Relaxed structures from a DFT study of Zn on Al's site at the P core of the 30° Shockley partial in AlP (F-43m)

They can include metastable forms and reference structures, such as a clean host or a free molecule. Learned potentials proposed many of the starting structures, and made any amorphous part.

The defect in the dipole's cell (Al287P288Zn, charge +1), relaxed in r2SCAN:
576
Lattice="20.7067 -18.9869 0.9243 19.6401 18.9869 -0.847 0 0 15.4947" pbc="T T T"
P 12.066 9.077 -0.363
Al 14.317 9.861 -0.255
Al 27.743 9.874 -0.306
P 16.598 5.918 -0.201
P 23.32 5.914 -0.164
Al 18.835 6.7 -0.166
Al 25.542 6.712 -0.211
P 18.815 9.072 -0.185
P 25.52 9.074 -0.225
Al 21.051 9.858 -0.177
P 14.343 12.245 -0.237
Al 16.596 13.025 -0.161
Al 23.288 13.019 -0.175
P 21.157 2.752 -0.082
Al 23.376 3.547 -0.097
P 21.056 12.229 -0.148
P 16.657 15.402 -0.083
P 23.311 15.388 -0.103
Al 18.913 16.205 -0.057
Al 14.662 0.386 0.043
Al 21.278 0.385 0.039
P 12.522 -0.455 0.122
Al 25.933 -2.775 0.24
Al 12.564 -2.793 0.28
P 28.292 -6.714 0.377
Al 10.363 -6.065 0.449
P 30.56 -3.491 0.388
Al 30.538 -5.896 0.469
P 10.403 -3.749 0.459
P 8.105 -6.763 0.57
Al 5.89 -2.792 0.679
Al 32.83 -2.732 0.777
P 5.916 -0.413 0.824
Al 3.77 0.428 0.919
P 39.789 -0.404 1.003
P 32.974 -0.358 1.112
Al 37.573 0.399 1.055
P 4.087 2.783 1.154
Al 6.372 3.543 1.217
P 6.42 5.92 1.324
Al 33.314 3.633 1.408
P 33.355 5.987 1.449
Al 8.684 6.677 1.494
P 9.242 -0.596 1.623
P 11.025 2.706 1.594
P 31.086 2.926 1.578
P 13.212 5.911 1.643
Al 28.877 6.776 1.612
P 28.871 9.126 1.619
Al 10.942 9.884 1.553
Al 13.261 3.532 1.709
P 26.672 5.932 1.718
Al 15.457 6.697 1.72
P 15.447 9.075 1.694
Al 17.692 9.859 1.748
Al 24.402 9.86 1.721
P 24.398 12.226 1.747
P 17.795 2.758 1.825
P 24.507 2.757 1.845
Al 20.025 3.544 1.844
Al 26.716 3.566 1.792
P 19.966 5.914 1.779
Al 22.196 6.702 1.773
P 22.171 9.071 1.757
P 17.709 12.235 1.777
Al 19.951 13.026 1.797
P 29.002 -0.424 1.906
P 20.002 15.4 1.874
Al 22.242 16.205 1.857
P 15.732 -0.398 2.029
P 22.418 -0.41 1.986
Al 11.365 0.368 1.958
Al 17.946 0.393 1.989
Al 24.629 0.39 1.977
P 18.089 -16.217 2.109
Al 20.33 -15.415 2.076
P 20.326 -3.561 2.107
Al 15.85 -2.764 2.135
Al 22.556 -2.777 2.117
P 20.392 -13.045 2.158
Al 22.638 -12.258 2.169
Al 15.946 -12.226 2.218
P 15.944 -9.864 2.244
P 22.656 -9.884 2.199
Al 18.178 -9.08 2.201
Al 24.901 -9.104 2.244
P 18.152 -6.714 2.186
P 24.891 -6.728 2.219
Al 20.385 -5.929 2.172
P 13.639 -3.578 2.234
P 27.091 -3.567 2.206
Al 31.056 0.652 2.167
Al 13.68 -5.938 2.27
Al 27.133 -5.942 2.29
Al 9.23 -2.89 2.307
Al 29.325 -2.751 2.251
P 29.408 -9.914 2.383
Al 11.471 -9.097 2.378
P 11.458 -6.743 2.41
P 31.669 -6.705 2.431
Al 6.986 -5.977 2.517
Al 33.928 -5.945 2.615
P 7.001 -3.617 2.569
Al 7.246 0.385 2.627
P 33.984 -3.564 2.691
Al 36.256 -2.785 2.785
P 2.737 -0.407 2.863
Al 0.533 0.404 2.904
P 36.456 -0.413 2.971
Al 34.247 0.378 3.045
P 7.541 2.712 3.144
P 34.394 2.763 3.298
Al 32.243 6.762 3.407
Al 9.831 3.45 3.466
P 9.817 5.851 3.46
P 29.998 6.035 3.535
P 12.066 9.073 3.511
Al 30.028 3.693 3.555
Al 12.063 6.679 3.558
P 25.527 9.084 3.649
Al 14.316 9.857 3.62
Al 27.751 9.892 3.57
P 14.34 12.24 3.637
P 14.403 2.749 3.691
P 27.859 2.763 3.711
Al 16.649 3.537 3.743
P 16.592 5.912 3.674
P 23.327 5.919 3.71
Al 18.832 6.699 3.708
Al 25.549 6.719 3.659
P 18.816 9.073 3.689
Al 21.054 9.863 3.696
P 21.067 12.237 3.725
Al 16.591 13.021 3.715
Al 23.303 13.032 3.698
P 21.165 2.756 3.791
Al 23.384 3.551 3.774
P 16.648 15.398 3.795
P 23.357 15.408 3.768
Al 18.899 16.2 3.821
P 19.096 -0.404 3.922
P 25.752 -0.409 3.935
Al 14.535 0.386 3.927
Al 21.307 0.389 3.916
Al 27.964 0.382 3.878
P 21.432 -16.21 4.007
Al 23.685 -15.415 4.021
Al 19.205 -2.771 4.038
P 12.276 -0.41 4.042
Al 16.982 -15.414 4.059
P 17.044 -13.042 4.137
P 23.752 -13.043 4.11
Al 19.281 -12.248 4.103
P 19.292 -9.877 4.134
Al 21.532 -9.091 4.133
P 21.513 -6.719 4.116
Al 17.036 -5.928 4.127
Al 23.753 -5.939 4.143
P 16.984 -3.563 4.066
P 23.699 -3.567 4.073
Al 12.496 -2.771 4.15
Al 25.933 -2.774 4.111
Al 26.006 -12.263 4.174
P 26.035 -9.882 4.193
Al 14.833 -9.084 4.195
P 14.812 -6.726 4.189
P 28.298 -6.705 4.247
P 30.573 -3.466 4.24
P 12.606 -9.877 4.281
Al 28.286 -9.098 4.295
Al 10.31 -5.91 4.331
Al 30.542 -5.876 4.334
P 10.26 -3.512 4.346
P 8.098 -6.735 4.445
Al 5.962 -2.792 4.549
Al 32.868 -2.764 4.63
P 6.217 -0.416 4.646
Al 3.957 0.394 4.764
Al 31.134 0.651 4.775
P 39.754 -0.41 4.892
Al 37.553 0.402 4.938
P 33.2 -0.43 5.014
P 4.118 2.764 5.019
Al 6.388 3.535 5.077
P 6.428 5.914 5.185
Al 33.349 3.641 5.258
P 33.368 5.993 5.322
Al 8.688 6.676 5.363
Al 10.941 9.886 5.423
P 10.983 2.682 5.501
P 31.143 2.906 5.465
P 13.202 5.895 5.523
Al 28.878 6.777 5.483
P 28.872 9.127 5.494
Al 13.244 3.512 5.601
Al 26.721 3.565 5.629
P 26.674 5.932 5.588
Al 15.451 6.69 5.596
Al 22.197 6.703 5.644
P 15.444 9.069 5.568
P 22.17 9.071 5.63
Al 17.69 9.856 5.622
Al 24.4 9.858 5.593
P 17.71 12.233 5.649
P 24.394 12.223 5.625
P 17.801 2.759 5.697
P 24.512 2.758 5.716
Al 20.03 3.546 5.714
P 19.966 5.915 5.651
Al 19.952 13.026 5.668
P 20.006 15.401 5.741
Al 22.247 16.21 5.719
P 15.743 -0.405 5.837
P 29.212 -0.349 5.821
Al 17.955 0.393 5.829
P 22.426 -0.408 5.874
Al 24.638 0.391 5.853
P 18.084 -16.213 5.979
Al 20.325 -15.411 5.951
P 20.391 -13.04 6.032
Al 22.635 -12.247 6.044
Al 20.389 -5.928 6.049
P 20.331 -3.559 5.989
Al 15.854 -2.771 5.989
Al 22.561 -2.776 5.993
Al 15.957 -12.223 6.088
P 15.95 -9.862 6.124
P 22.658 -9.874 6.073
Al 18.183 -9.078 6.077
Al 24.905 -9.093 6.119
P 18.156 -6.712 6.067
P 24.902 -6.714 6.092
Al 13.684 -5.943 6.124
P 13.64 -3.58 6.062
P 27.123 -3.54 6.071
Al 29.363 -2.71 6.108
Al 11.241 0.37 6.057
Al 11.472 -9.101 6.216
P 11.46 -6.748 6.215
Al 27.147 -5.923 6.159
P 29.409 -9.916 6.252
P 31.667 -6.702 6.299
Al 6.981 -5.986 6.406
Al 9.203 -2.891 6.409
Al 33.929 -5.958 6.494
P 6.979 -3.629 6.483
P 33.986 -3.578 6.573
Al 36.256 -2.788 6.667
P 2.767 -0.398 6.671
Al 0.553 0.404 6.743
Al 7.12 0.414 6.716
P 36.47 -0.415 6.881
Al 34.289 0.43 6.922
P 7.506 2.752 7.039
P 9.209 -0.583 7.084
P 34.419 2.791 7.17
P 9.81 5.866 7.335
Al 32.244 6.779 7.269
Al 9.81 3.471 7.371
Al 30.006 3.666 7.38
P 30.01 6.011 7.403
Al 12.06 6.685 7.436
P 12.066 9.078 7.382
Al 27.744 9.875 7.446
P 16.598 5.921 7.547
Al 25.544 6.712 7.527
P 25.521 9.075 7.522
Al 14.318 9.856 7.497
P 14.345 12.239 7.515
P 14.429 2.755 7.564
P 27.838 2.79 7.581
Al 23.38 3.549 7.641
Al 16.662 3.552 7.615
P 23.321 5.916 7.583
Al 18.837 6.703 7.581
P 18.815 9.074 7.563
Al 21.052 9.86 7.57
P 21.056 12.231 7.6
Al 16.597 13.021 7.59
Al 23.289 13.021 7.573
P 23.311 15.39 7.644
Al 28 0.433 7.699
P 21.16 2.754 7.665
P 16.659 15.399 7.672
Al 18.915 16.203 7.697
P 19.064 -0.399 7.797
P 25.803 -0.403 7.798
Al 14.694 0.398 7.785
Al 21.286 0.387 7.788
P 21.438 -16.211 7.873
Al 17.01 -15.403 7.937
Al 23.693 -15.417 7.883
P 16.967 -3.555 7.941
P 23.715 -3.559 7.946
Al 19.192 -2.766 7.91
P 12.532 -0.445 7.861
P 17.053 -13.034 8.012
P 23.755 -13.044 7.974
Al 26.011 -12.271 8.042
Al 19.289 -12.242 7.979
P 19.299 -9.872 8.01
Al 21.538 -9.086 8.009
P 21.522 -6.714 7.991
Al 17.027 -5.922 8.001
Al 23.762 -5.933 8.016
Al 12.563 -2.816 8.021
Al 25.953 -2.772 7.975
P 26.036 -9.888 8.064
Al 14.825 -9.076 8.066
P 14.797 -6.714 8.063
P 28.294 -6.707 8.119
P 30.56 -3.481 8.113
P 12.588 -9.85 8.155
Al 28.285 -9.102 8.166
Al 10.365 -6.07 8.198
Al 30.539 -5.892 8.207
P 10.4 -3.749 8.207
P 8.106 -6.761 8.321
Al 5.89 -2.791 8.431
Al 32.84 -2.796 8.494
P 5.937 -0.41 8.569
Al 3.781 0.427 8.667
P 33.096 -0.41 8.812
P 39.802 -0.407 8.768
Al 37.593 0.402 8.82
P 4.089 2.783 8.901
Al 6.372 3.546 8.974
Al 33.373 3.651 9.123
P 6.421 5.923 9.069
Al 31.104 0.645 9.2
P 33.362 5.996 9.188
Al 8.684 6.683 9.243
P 31.13 2.93 9.329
Al 10.942 9.885 9.299
P 9.264 -0.588 9.36
P 11.028 2.708 9.351
P 13.214 5.914 9.393
Al 28.883 6.765 9.353
P 15.448 9.077 9.445
P 28.875 9.117 9.369
Al 13.265 3.536 9.471
Al 26.704 3.577 9.509
P 19.965 5.916 9.526
P 26.672 5.939 9.462
Al 15.459 6.699 9.473
Al 22.195 6.705 9.517
P 22.171 9.073 9.503
Al 17.693 9.859 9.498
Al 24.401 9.863 9.466
P 17.711 12.235 9.527
P 24.4 12.229 9.494
Al 19.953 13.025 9.546
P 17.796 2.76 9.574
P 24.505 2.758 9.586
Al 20.025 3.547 9.588
P 20.005 15.399 9.625
Al 22.246 16.205 9.608
P 22.436 -0.406 9.732
P 29.123 -0.39 9.725
Al 11.385 0.372 9.74
Al 17.943 0.394 9.73
Al 24.651 0.393 9.712
Al 20.339 -15.412 9.827
P 15.731 -0.397 9.772
P 18.097 -16.213 9.86
P 20.396 -13.041 9.907
Al 22.641 -12.253 9.918
P 22.66 -9.878 9.948
Al 18.182 -9.077 9.948
P 18.156 -6.71 9.935
Al 20.389 -5.926 9.919
P 20.333 -3.557 9.855
Al 15.849 -2.764 9.879
Al 22.564 -2.774 9.862
Al 15.958 -12.221 9.96
P 15.948 -9.861 9.992
Al 24.906 -9.097 9.992
P 24.9 -6.718 9.967
Al 13.68 -5.937 10.013
Al 27.145 -5.934 10.035
P 13.638 -3.576 9.977
P 27.115 -3.548 9.951
Al 29.364 -2.77 10.003
P 29.407 -9.91 10.125
Al 11.471 -9.096 10.123
Al 9.235 -2.888 10.063
P 11.457 -6.741 10.16
P 31.666 -6.703 10.175
Al 6.987 -5.973 10.268
P 7.004 -3.612 10.317
Al 33.927 -5.952 10.367
P 33.974 -3.563 10.444
Al 7.257 0.398 10.379
Al 36.25 -2.79 10.535
P 2.748 -0.406 10.614
P 36.42 -0.409 10.727
Al 0.543 0.404 10.662
Al 34.239 0.448 10.784
P 7.553 2.721 10.889
P 34.403 2.802 11.047
Al 9.85 3.463 11.246
P 9.817 5.864 11.199
Al 32.25 6.758 11.151
Al 29.978 3.663 11.29
P 30.01 6.002 11.278
Al 12.063 6.684 11.311
P 12.067 9.079 11.257
Al 27.751 9.894 11.314
P 14.404 2.751 11.443
P 16.594 5.913 11.423
Al 25.543 6.724 11.402
P 18.818 9.073 11.437
P 25.527 9.087 11.394
Al 14.316 9.863 11.371
Al 21.055 9.863 11.444
P 14.338 12.248 11.391
Al 23.305 13.032 11.447
P 21.16 2.756 11.535
P 27.816 2.79 11.458
Al 16.644 3.538 11.493
Al 23.375 3.554 11.514
P 23.323 5.921 11.454
Al 18.833 6.699 11.456
P 21.069 12.236 11.473
Al 16.591 13.023 11.463
P 16.643 15.402 11.545
P 23.361 15.407 11.516
Al 27.956 0.441 11.633
Al 18.898 16.2 11.57
P 19.087 -0.403 11.664
P 25.774 -0.41 11.677
Al 14.514 0.38 11.67
Al 21.298 0.39 11.652
P 21.435 -16.21 11.758
Al 17.008 -15.401 11.811
Al 23.688 -15.416 11.772
P 16.979 -3.561 11.813
P 23.707 -3.563 11.82
Al 19.2 -2.77 11.783
P 12.288 -0.4 11.782
P 17.046 -13.032 11.886
P 23.754 -13.043 11.858
Al 26.008 -12.265 11.924
Al 19.286 -12.242 11.851
P 19.294 -9.872 11.883
P 26.034 -9.884 11.941
Al 14.831 -9.083 11.941
Al 21.534 -9.088 11.881
P 14.808 -6.723 11.936
P 21.516 -6.715 11.864
Al 17.033 -5.926 11.873
Al 23.757 -5.937 11.891
Al 25.944 -2.78 11.859
Al 12.494 -2.737 11.89
P 12.603 -9.882 12.028
Al 28.285 -9.103 12.043
P 28.293 -6.709 11.997
P 30.557 -3.489 12.005
Al 10.31 -5.895 12.081
Al 30.539 -5.902 12.088
P 10.261 -3.497 12.103
P 8.1 -6.733 12.192
Al 5.967 -2.789 12.302
Al 32.836 -2.788 12.381
P 6.23 -0.415 12.395
Al 3.971 0.393 12.513
P 39.733 -0.408 12.639
P 33.07 -0.397 12.693
Al 37.528 0.406 12.695
P 4.121 2.763 12.766
Al 6.394 3.529 12.829
P 6.432 5.911 12.932
Al 33.364 3.649 13.024
P 33.358 5.994 13.076
Al 8.692 6.676 13.111
Al 31.095 0.647 13.227
P 10.977 2.686 13.227
P 31.118 2.935 13.222
Al 28.875 6.772 13.227
P 28.872 9.121 13.233
Al 10.943 9.884 13.173
Al 13.207 3.509 13.341
P 13.207 5.899 13.268
P 26.666 5.942 13.334
Al 15.45 6.693 13.344
P 15.446 9.073 13.315
Al 24.399 9.856 13.342
P 17.799 2.758 13.444
Al 26.689 3.583 13.398
P 19.966 5.913 13.399
Al 22.195 6.701 13.392
P 22.17 9.068 13.378
Al 17.691 9.858 13.369
P 17.711 12.234 13.396
P 24.393 12.219 13.373
Al 19.954 13.026 13.415
P 24.492 2.758 13.458
Al 20.026 3.544 13.462
P 20.008 15.4 13.487
Al 22.249 16.209 13.465
P 15.732 -0.402 13.586
P 22.408 -0.411 13.606
P 29.095 -0.401 13.604
Al 17.942 0.391 13.576
Al 24.614 0.392 13.589
P 18.08 -16.212 13.736
Al 20.325 -15.412 13.702
P 20.325 -3.561 13.733
Al 15.841 -2.765 13.736
Al 22.555 -2.778 13.739
P 20.389 -13.041 13.781
Al 15.954 -12.222 13.841
Al 22.634 -12.249 13.792
P 22.656 -9.876 13.821
Al 18.179 -9.078 13.825
P 18.151 -6.712 13.814
P 24.896 -6.72 13.842
Al 20.385 -5.929 13.796
P 13.629 -3.572 13.806
P 27.107 -3.553 13.83
Zn 11.232 0.375 13.801
P 15.945 -9.862 13.872
Al 24.904 -9.098 13.868
Al 13.679 -5.932 13.87
Al 27.141 -5.937 13.914
Al 29.355 -2.776 13.897
P 29.409 -9.915 14
Al 11.47 -9.1 13.963
P 11.459 -6.748 13.96
P 31.666 -6.705 14.053
Al 6.98 -5.986 14.152
Al 33.923 -5.94 14.245
P 6.981 -3.634 14.231
Al 9.198 -2.856 14.173
P 33.964 -3.55 14.332
Al 36.242 -2.785 14.414
P 2.764 -0.398 14.412
Al 0.55 0.404 14.483
Al 7.135 0.398 14.48
P 36.393 -0.406 14.615
Al 34.195 0.432 14.727
P 7.505 2.745 14.787
P 9.208 -0.576 14.853
P 34.393 2.792 14.937
Al 32.236 6.777 15.034
Al 9.819 3.463 15.08
P 9.808 5.866 15.085
P 29.996 6.021 15.148
Al 29.969 3.679 15.187
Al 12.057 6.683 15.177
P 14.42 2.749 15.302
P 27.807 2.787 15.325
Al 16.649 3.546 15.36
P 19.057 -0.401 15.543
P 25.731 -0.41 15.533
Al 27.914 0.43 15.498
P 21.438 -16.212 15.621
Al 23.694 -15.419 15.63
Al 16.992 -15.406 15.691
P 23.755 -13.046 15.721
Al 19.282 -12.246 15.727
P 21.515 -6.72 15.738
Al 17.022 -5.921 15.748
P 16.96 -3.554 15.687
P 23.7 -3.567 15.692
Al 19.186 -2.767 15.657
P 17.044 -13.038 15.763
Al 26.013 -12.276 15.788
P 19.293 -9.877 15.756
P 26.035 -9.893 15.812
Al 14.82 -9.073 15.816
Al 21.532 -9.091 15.756
P 14.792 -6.711 15.81
Al 23.753 -5.939 15.765
P 12.585 -9.852 15.903
Al 28.285 -9.108 15.916
